First-principles data

| compound | symmetry | case | functional | remark | calculated min. direct gap [eV] |
|---|---|---|---|---|---|
| WSTe | P3̄m1 | +2.4% (0001) biaxial strain, out-of-plane dimension fixed | LDA+SOC | doubtful: the gap is so narrow that the bands may be crossed or inverted | 1.009 |